According to r²SCAN+rVV10, Bi on Se's site in As2Se3 (space group C2/m) (on the 4i site with 3 As neighbours at a mean 2.58 Å) has a distance from the Bi atom to its nearest neighbour, Se (charge +3) of 2.77 Å, a displacement of the Bi atom from the lattice site (charge +3) of 1.13 Å, a distance from the Bi atom to its nearest neighbour, Se (charge +1) of 2.70 Å, a displacement of the Bi atom from the lattice site (charge +1) of 0.88 Å, a distance from the Bi atom to its nearest neighbour, As (charge -1) of 2.79 Å and a displacement of the Bi atom from the lattice site (charge -1) of 0.44 Å.